{"formula": "ordered MgS0.25Se0.75 (11-20) surface", "sg": "P-6m2, No. 187", "case": "8.9 Å film", "xc": "PBEsol", "ionization potential (IP) [eV]": 5.52}
{"formula": "stannite Cu2ZnSnSe4", "case": "tellurium substitutional on selenium (TeSe), 1 in 20", "xc": "PET-OMat-S+D3(BJ) (machine-learned potential)", "substitution energy [eV]": 0.48}
{"formula": "MoGeSi (001) surface", "sg": "Cmcm, No. 63", "case": "4.6 Å film", "xc": "PBE", "computed band-gap energy [eV]": 0.00}
{"formula": "In3As2Sb", "sg": "P3m1, No. 156", "case": "neutral indium on the arsenic site (InAs) (site 1 of 2), 24-atom cell, from the pure elements", "xc": "r2SCAN", "remark": "doubtful", "formation energy [eV]": 1.87}
{"formula": "WSeTe", "sg": "P-3m1, No. 164", "case": "sheet, 3 layers", "xc": "PBE+D3(BJ)", "mean NN distance [Å]": 2.602, "geometric thickness (center to center of the outermost atoms) [Å]": 16.79, "average spacing between neighboring layers [Å]": 6.639}
{"formula": "PbSnO2", "sg": "P4mm", "case": "sheet, 3 layers", "xc": "rev-vdW-DF2", "mean NN distance [Å]": 2.277, "geometric thickness (center to center of the outermost atoms) [Å]": 12.55, "average spacing between neighboring layers [Å]": 5.081}
{"formula": "Cs2Rb", "sg": "Fmmm, No. 69", "case": "neutral cesium vacancy defect (VCs), 27-atom cell", "xc": "revPBE+D3(BJ)", "electronic density of states near the Fermi level (within about 0.4 eV) [states/eV per atom]": 1.070}
{"formula": "cubic SrTiO3", "sg": "Pm-3m", "xc": "PBE", "B0 [GPa]": 171, "experimental value": "bulk modulus 174 GPa (cubic perovskite, adiabatic)"}